Computed values

[r2SCAN] ScZrSe3 (scandium zirconium selenide) (space group C2/m): density of states at the Fermi level = 0.38 per eV per atom
[r2SCAN] Ca2YS3 (calcium yttrium sulfide) (space group Immm): density of states at the Fermi level = 0.28 per eV per atom
[r2SCAN] Ta-V-W compound Ta5VW2 (space group I4/mmm): density of states at the Fermi level = 0.97 per eV per atom
[r2SCAN] Cu4CrSe4 (space group I-42m): density of states at the Fermi level = 0.32 per eV per atom
[r2SCAN] Zr5Rh6Zn (space group Immm): density of states at the Fermi level = 0.71 per eV per atom
[r2SCAN] Sr-Pt-Al compound SrPt2Al (space group R-3m): density of states at the Fermi level = 0.39 per eV per atom
[r2SCAN] Zr-Au-Ga compound Zr4AuGa (space group P4/mcc): density of states at the Fermi level = 1.12 per eV per atom
[r2SCAN] Y3Mg2Rh3Zn (space group Amm2): density of states at the Fermi level = 0.49 per eV per atom
[r2SCAN] Ti-Ag compound TiAg2 (space group P6/mmm): density of states at the Fermi level = 0.76 per eV per atom
[r2SCAN] Y-Fe-Ag compound Y3FeAg (space group P21/m): density of states at the Fermi level = 0.65 per eV per atom
[r2SCAN] Ca8Ag2Bi (space group C2/m): density of states at the Fermi level = 0.60 per eV per atom
[r²SCAN+rVV10] La4YSb5 (lanthanum yttrium antimonide) (space group I4/m): density of states at the Fermi level = 0.085 per eV per atom
[r2SCAN] Ca-Mg-Zn compound CaMg4Zn2 (space group Cmmm): density of states at the Fermi level = 0.44 per eV per atom
[r2SCAN] Y-Rh-Ga compound YRh4Ga6 (space group P-6m2): density of states at the Fermi level = 0.36 per eV per atom
[r2SCAN] La2AgAuGe2 (space group P3m1): density of states at the Fermi level = 0.12 per eV per atom
[r2SCAN] Sr-Mg-Ni compound Sr2Mg2Ni15 (space group R-3m): density of states at the Fermi level = 0.96 per eV per atom
[r2SCAN] V-Ni compound V2Ni3 (space group Cmcm): density of states at the Fermi level = 0.70 per eV per atom
[r2SCAN] Mg-In-Ga compound Mg12InGa6 (space group R-3): density of states at the Fermi level = 0.35 per eV per atom
[r2SCAN] Ni-Pd-Pt compound Ni2Pd9Pt (space group P4/mmm): density of states at the Fermi level = 1.19 per eV per atom
[r2SCAN] Mn17Si2C4 (space group P21/m): density of states at the Fermi level = 0.50 per eV per atom
[r²SCAN+rVV10] Na3PtSb2 (sodium platinum antimonide) (space group Immm): density of states at the Fermi level = 0.26 per eV per atom
[r2SCAN] Ni4Pd5Ag (space group P4/mmm): density of states at the Fermi level = 1.09 per eV per atom
[r2SCAN] Y-Ga compound Y2Ga3 (space group Fdd2): density of states at the Fermi level = 0.62 per eV per atom
[r2SCAN] Ir-Pt-Zn compound IrPtZn5 (space group P4/mmm): density of states at the Fermi level = 0.28 per eV per atom
[r2SCAN] Yb2S3 (space group Pnma): density of states at the Fermi level = 0.81 per eV per atom
[r2SCAN] La-Co-Ir-Pt compound La6CoIrPt2 (space group R3): density of states at the Fermi level = 0.69 per eV per atom
[r2SCAN] Ti4Ga5Al (space group P4/m): density of states at the Fermi level = 0.55 per eV per atom
[r2SCAN] Y-Pd-Pt-Sn compound YPdPtSn (space group F-43m): density of states at the Fermi level = 0.44 per eV per atom
[r2SCAN] Y-Ag-Al compound YAg3Al (space group P21/m): density of states at the Fermi level = 0.39 per eV per atom
[r2SCAN] Ag-Zn compound AgZn (space group Cmmm): density of states at the Fermi level = 0.25 per eV per atom
[r2SCAN] V-Ni-Pd compound V6NiPd (space group Pm-3): density of states at the Fermi level = 0.94 per eV per atom
[r²SCAN+rVV10] Ba-Sr-Pt compound BaSr3Pt2 (space group C2/m): density of states at the Fermi level = 0.40 per eV per atom